According to the study of doping limits (r²SCAN, against HSE06's band edges), niningerite (MgS) has a n-type doping limit below the conduction-band bottom of 0.07 eV and a p-type doping limit above the valence-band top of -0.02 eV.
At the the study of doping limits (r²SCAN, against HSE06's band edges) level, Cl4 Cu1 Ga1 (space group C222$_{1}$, #20) shows a n-type doping limit below the conduction-band bottom of 2.06 eV.
At the the study of doping limits (r²SCAN, against HSE06's band edges) level, Na2 O3 Zn2 (space group P2$_{1}$/c, #14) shows a n-type doping limit below the conduction-band bottom of -0.38 eV and a p-type doping limit above the valence-band top of 0.42 eV.
According to the study of doping limits (r²SCAN+rVV10, against HSE06's band edges), CsLuS2 (space group R-3m) has a n-type doping limit below the conduction-band bottom of -0.78 eV and a p-type doping limit above the valence-band top of -0.36 eV.
At the the study of doping limits (r²SCAN, against HSE06's band edges) level, O4 Si1 Zn2 (space group I-42d, #122) shows a n-type doping limit below the conduction-band bottom of -0.51 eV and a p-type doping limit above the valence-band top of 1.05 eV.
At the the study of doping limits (r²SCAN+rVV10, against HSE06's band edges) level, NaLuSe2 (space group R-3m) shows a n-type doping limit below the conduction-band bottom of -0.54 eV and a p-type doping limit above the valence-band top of 0.02 eV.
At the the study of doping limits (r²SCAN+rVV10, against HSE06's band edges) level, Ca11 Cl4 Te9 (space group R-3m, #166) shows a n-type doping limit below the conduction-band bottom of -0.86 eV.
According to the study of doping limits (r²SCAN+rVV10, against HSE06's band edges), Au1 K1 S2 (space group P4/mbm, #127) has a n-type doping limit below the conduction-band bottom of -0.38 eV and a p-type doping limit above the valence-band top of -0.26 eV.
At the the study of doping limits (r²SCAN+rVV10, against HSE06's band edges) level, As6 Be4 Ca3 Zn2 (space group C2/c, #15) shows a n-type doping limit below the conduction-band bottom of 0.18 eV and a p-type doping limit above the valence-band top of -1.15 eV.